First-principles data

LAK gives HfFePb2O6 (space group Fm-3m) a magnetic moment of 0.4 Bohr magnetons per atom.
r2SCAN gives TiCr2AlC2 (space group P63/mmc) (+2.25% shear strain between [11-20] and [0001]) a magnetic moment of 0.5 Bohr magnetons per atom.
r2SCAN gives UNi2B2C (space group I4/mmm) (+0.75% uniaxial strain along [110]) a magnetic moment of 0.0 Bohr magnetons per atom.
mTASK predicts that Sr3HfTiMnO9 (space group P3m1) has a magnetic moment of 0.2 Bohr magnetons per atom.
MS2 gives MnCuGa2 (space group P4/mmm) a magnetic moment of 0.6 Bohr magnetons per atom.
r2SCAN predicts that Fe2Pt (space group C2/m) (at 6 GPa) has a magnetic moment of 2.0 Bohr magnetons per atom.
r2SCAN predicts that Mn2IrCo2PdAl2 (space group P-4m2) has a magnetic moment of 1.1 Bohr magnetons per atom.
HISS predicts that TiMoReS6 (space group P3m1) has a magnetic moment of 0.1 Bohr magnetons per atom.
HISS predicts that NiAg (space group Pmma) has a magnetic moment of 0.5 Bohr magnetons per atom.
AM05 predicts that Co4NiCu3 (space group R-3m) has a magnetic moment of 0.9 Bohr magnetons per atom.
r2SCAN predicts that CrCo2Ge (space group P4/mmm) (+0.8% biaxial strain in the (110) plane) has a magnetic moment of 1.0 Bohr magnetons per atom.
HSE06 gives ZnV2O4 (space group R3m) (spins alternating (11-20) planes) a magnetic moment of 0.0 Bohr magnetons per atom.